Simulation summary

Task: estimate the r2SCAN result for a crystalline RuW electrode on a-HfO2, interfacial oxygen 7 nm⁻² (remark: a learned potential made the glass; this method failed its lab check).
Answer: effective work function 5.072 eV

Task: estimate the r2SCAN result for largely disordered Au3Zr on amorphous ZrO2 with 2 O/nm² between them (remark: a learned potential made the glass; this method failed its lab check).
Answer: effective work function 4.074 eV

Task: estimate the r2SCAN result for a GaMo electrode on a-Al2O3 (remark: a learned potential made the glass; this method failed a lab check: effective work function on HfO₂).
Answer: effective work function 4.216 eV

Q: What does r2SCAN give for a TiY electrode on a-Al2O3 (remark: a learned potential made the glass; this method failed a lab check: effective work function on HfO₂)?
A: The effective work function is 3.428 eV.

Task: estimate the r2SCAN result for crystalline TiWN2 on amorphous HfO2 with 4.5 O/nm² between them (remark: a learned potential made the glass; this method failed its lab check).
Answer: effective work function 4.872 eV

Task: estimate the r2SCAN result for largely disordered IrSr on amorphous Al2O3 with 4.5 O/nm² between them (remark: a learned potential made the glass; this method failed its lab check).
Answer: effective work function 3.253 eV

Q: What does r2SCAN give for Ba3Nb on amorphous Al2O3 (remark: a learned potential made the glass; this method failed a lab check: effective work function on HfO₂)?
A: The effective work function is 3.337 eV.

Q: What does r2SCAN give for a largely disordered Ba electrode on a-ZrO2 (remark: a learned potential made the glass; this method failed its lab check)?
A: The effective work function is 3.609 eV.

Task: estimate the r2SCAN result for a largely disordered Ti3Sc electrode on a-HfO2, interfacial oxygen 2 nm⁻² (remark: a learned potential made the glass; this method failed its lab check).
Answer: effective work function 3.630 eV

Task: estimate the r2SCAN result for a HfNb electrode on a-ZrO2 (remark: a learned potential made the glass; this method failed a lab check: effective work function on HfO₂).
Answer: effective work function 3.789 eV

Q: What does r2SCAN give for crystalline Mo3YN4 on amorphous ZrO2 (remark: a learned potential made the glass; this method failed its lab check)?
A: The effective work function is 3.671 eV.

Task: estimate the r2SCAN result for a V3Ru electrode on a-HfO2 (remark: a learned potential made the glass; this method failed a lab check: effective work function on HfO₂).
Answer: effective work function 3.771 eV

Task: estimate the r2SCAN result for a crystalline RuTi electrode on a-HfO2, interfacial oxygen 7 nm⁻² (remark: a learned potential made the glass; this method failed its lab check).
Answer: effective work function 4.304 eV

Q: What does r2SCAN give for a MoZr electrode on a-HfO2 (remark: a learned potential made the glass; this method failed a lab check: effective work function on HfO₂)?
A: The effective work function is 3.565 eV.

Q: What does r2SCAN give for a crystalline HfVN2 electrode on a-ZrO2, interfacial oxygen 4.5 nm⁻² (remark: a learned potential made the glass; this method failed its lab check)?
A: The effective work function is 4.488 eV.

Q: What does r2SCAN give for a largely disordered Al3Ir electrode on a-HfO2, interfacial oxygen 7 nm⁻² (remark: a learned potential made the glass; this method failed its lab check)?
A: The effective work function is 3.517 eV.

Task: estimate the r2SCAN result for a crystalline Ti3Pt electrode on a-HfO2, interfacial oxygen 2 nm⁻² (remark: a learned potential made the glass; this method failed its lab check).
Answer: effective work function 3.604 eV

Task: estimate the r2SCAN result for a crystalline TaV electrode on a-HfO2, interfacial oxygen 2 nm⁻² (remark: a learned potential made the glass; this method failed its lab check).
Answer: effective work function 3.837 eV

Q: What does r2SCAN give for a CoOs electrode on a-Al2O3 (remark: a learned potential made the glass; this method failed a lab check: effective work function on HfO₂)?
A: The effective work function is 4.632 eV.

Task: estimate the r2SCAN result for Ir3Pt on amorphous HfO2 (remark: a learned potential made the glass; this method failed a lab check: effective work function on HfO₂).
Answer: effective work function 4.903 eV

Task: estimate the r2SCAN result for an AlSi electrode on a-ZrO2 (remark: a learned potential made the glass; this method failed a lab check: effective work function on HfO₂).
Answer: effective work function 3.673 eV

Q: What does r2SCAN give for a crystalline NbC electrode on a-Al2O3, interfacial oxygen 2 nm⁻² (remark: a learned potential made the glass; this method failed its lab check)?
A: The effective work function is 5.201 eV.

Task: estimate the r2SCAN result for Nb3Ta on amorphous HfO2 (remark: a learned potential made the glass; this method failed a lab check: effective work function on HfO₂).
Answer: effective work function 3.804 eV

Q: What does r2SCAN give for a crystalline TiWC2 electrode on a-HfSiO4, interfacial oxygen 4.5 nm⁻² (remark: a learned potential made the glass; this method failed its lab check)?
A: The effective work function is 4.225 eV.

Q: What does r2SCAN give for a Co3Zr electrode on a-HfO2 (remark: a learned potential made the glass; this method failed a lab check: effective work function on HfO₂)?
A: The effective work function is 3.834 eV.

Q: What does r2SCAN give for crystalline MoTiN2 on amorphous HfSiO4 with 2 O/nm² between them (remark: a learned potential made the glass; this method failed its lab check)?
A: The effective work function is 4.822 eV.

Task: estimate the r2SCAN result for a crystalline Ir3Tc electrode on a-ZrO2 (remark: a learned potential made the glass; this method failed its lab check).
Answer: effective work function 4.819 eV

Task: estimate the r2SCAN result for a crystalline MoOs electrode on a-HfO2 (remark: a learned potential made the glass; this method failed its lab check).
Answer: effective work function 4.253 eV

Task: estimate the r2SCAN result for crystalline Cu3Ni on amorphous HfO2 with 2 O/nm² between them (remark: a learned potential made the glass; this method failed its lab check).
Answer: effective work function 5.131 eV

Task: estimate the r2SCAN result for crystalline V3WN4 on amorphous ZrO2 with 4.5 O/nm² between them (remark: a learned potential made the glass; this method failed its lab check).
Answer: effective work function 4.759 eV

Q: What does r2SCAN give for a crystalline WN electrode on a-HfSiO4, interfacial oxygen 7 nm⁻² (remark: a learned potential made the glass; this method failed its lab check)?
A: The effective work function is 5.612 eV.

Q: What does r2SCAN give for crystalline Nb3Ru on amorphous HfO2 with 2 O/nm² between them (remark: a learned potential made the glass; this method failed its lab check)?
A: The effective work function is 4.010 eV.